{"formula": "rhombohedral HfCu₃Se₃S", "sg": "R3m", "xc": "HSE06", "remark": "doubtful: the cells may differ in a second way, such as a distortion that only some of them made, so their differences needn't come from the stated change", "electronic DOS in a window of about ±0.4 eV centered on the Fermi energy [states/eV per atom]": 0.509, "formation energy referenced to the P4̄3m phases of HfCu₃S₄ and HfCu₃Se₄ [meV/atom]": -8.960}
{"formula": "monoclinic Rh₂AlSi₂", "sg": "C2/m", "xc": "MGGAC", "electronic DOS in a window of about ±0.4 eV centered on the Fermi energy [states/eV per atom]": 0.225}